Simulation summary

DFT-r2SCAN predicts that orthorhombic Ag1 Cr1 Se4 Ti1 (space group Ima2, No. 46) has a hole effective mass along [001] of 0.29 mₑ, a b-axis hole mass mh,b of 0.66 mₑ and a hole effective mass along the a axis of 0.88 mₑ.

r²SCAN+rVV10 predicts that Cs3ScS3 (space group C2/m) has a m*h (12° off [10−1]) of 2.1 mₑ, a m*h (18° off [101]) of 2.6 mₑ and a b-axis hole mass mh,b of 34 mₑ.

DFT-r2SCAN gives triclinic B7 Li3 O12 (space group P-1, No. 2) an effective hole mass at 44 degrees from the direction perpendicular to the a–c plane of 3.4 mₑ and a hole effective mass at 33° from the a axis of 11 mₑ.

DFT-r2SCAN gives tetragonal O12 Sb4 Sn1 (space group I4/mmm, No. 139) an ab-plane hole mass of 5.7 mₑ and a hole effective mass along [001] of 3.7 mₑ.

DFT-r2SCAN predicts that β2-Na2ThF6 has an ab-plane hole mass of 5.0 mₑ and a hole effective mass along [001] of 3.1 mₑ.

r²SCAN+rVV10 gives triclinic C12H20Cl2ORuS (space group P-1, No. 2) a m*h (13° off [011]) of 6.4 mₑ and a hole effective mass at 4° from the a axis of 18 mₑ.

r²SCAN+U+rVV10 predicts that monoclinic Br6 K1 Sr1 Ti1 (space group Cc, No. 9) has a b-axis hole mass mh,b of 8.7 mₑ, a hole mass 9° off the ab-plane normal of 10 mₑ and a hole effective mass at 9° from the a axis of 27 mₑ.

r²SCAN+rVV10 gives orthorhombic Ag1 Ba1 La1 Se2 Te1 (space group Cmcm, No. 63) a hole effective mass along the a axis of 0.29 mₑ, a hole effective mass along [001] of 1.1 mₑ and a b-axis hole mass mh,b of 2.7 mₑ.

r²SCAN+rVV10 gives GdInBr6 (space group C2) a m*h (14° off [101]) of 0.93 mₑ, a m*h (12° off [10−1]) of 3.8 mₑ and a b-axis hole mass mh,b of 9.9 mₑ.

r²SCAN+rVV10 predicts that monoclinic Bi1 F7 Kr1 (space group P21/c, No. 14) has a b-axis hole mass mh,b of 9.3 mₑ and a m*h (24° off [10−1]) of 14 mₑ.

r²SCAN+U predicts that rhombohedral Mg2 Mo1 Nb1 O6 (space group R3, No. 146) has an ab-plane hole mass of 14 mₑ and a hole effective mass along [001] of 27 mₑ.

r²SCAN+rVV10 gives monoclinic S1 Sr4 Te3 (space group P2/c, No. 13) a hole mass 8° off the c-axis of 0.49 mₑ, a b-axis hole mass mh,b of 0.85 mₑ and a hole effective mass mh* at 8° from the (100) normal of 0.89 mₑ.

DFT-r2SCAN predicts that pseudo-hollandite TlCr5Se8 has a m*h (17° off [10−1]) of 0.74 mₑ, a b-axis hole mass mh,b of 2.0 mₑ and a m*h (23° off [101]) of 5.9 mₑ.

DFT-r2SCAN gives orthorhombic Ba1 Cu3 In1 S4 (space group Ama2, No. 40) a hole effective mass along the a axis of 0.43 mₑ, a hole effective mass along [001] of 3.9 mₑ and a b-axis hole mass mh,b of 8.7 mₑ.

r²SCAN+U gives orthorhombic Cd1 Co1 O8 Pu2 (space group Cmmm, No. 65) a hole effective mass along [001] of 2.3 mₑ and a b-axis hole mass mh,b of 12 mₑ.

r²SCAN+rVV10 predicts that triclinic C10H9BrCuNS (space group P-1, No. 2) has a m*h (14° off [011]) of 23 mₑ.

DFT-r2SCAN predicts that monoclinic O4 Ra1 Sr1 (space group C2/m, No. 12) has a hole effective mass along the a axis of 1.1 mₑ and a b-axis hole mass mh,b of 2.7 mₑ.

r²SCAN+rVV10 gives monoclinic Br1 F1 H1 Rb1 (space group Cm, No. 8) a hole mass 10° off the c-axis of 1.9 mₑ, a hole effective mass mh* at 10° from the (100) normal of 7.7 mₑ and a b-axis hole mass mh,b of 9.5 mₑ.

DFT-r2SCAN gives monoclinic B3 Cd4 Gd1 O10 (space group Cm, No. 8) a b-axis hole mass mh,b of 2.0 mₑ, a hole mass 29° off the ab-plane normal of 2.4 mₑ and a m*h (7° off [10−1]) of 9.7 mₑ.

r²SCAN+rVV10 predicts that orthorhombic Cl1 F5 Ge1 O2 (space group C2221, No. 20) has a hole effective mass along [001] of 19 mₑ.

DFT-r2SCAN gives Gd6MoO12 (space group R-3) an ab-plane hole mass of 4.6 mₑ and a hole effective mass along [001] of 11 mₑ.

r²SCAN+rVV10 gives Cs2SiTe2S (space group C2/m) a b-axis hole mass mh,b of 0.85 mₑ, a hole mass 8° off the ab-plane normal of 2.2 mₑ and a hole effective mass at 8° from the a axis of 6.5 mₑ.

r²SCAN+rVV10 predicts that rhombohedral Cl6 Ga1 Na1 Sn2 (space group R3, No. 146) has an ab-plane hole mass of 1.5 mₑ and a hole effective mass along [001] of 46 mₑ.

r²SCAN+rVV10 predicts that triclinic C9H17NO2 (space group P-1, No. 2) has a hole effective mass mh* at 4° from [010] of 5.6 mₑ and a m*h (26° off [10−1]) of 24 mₑ.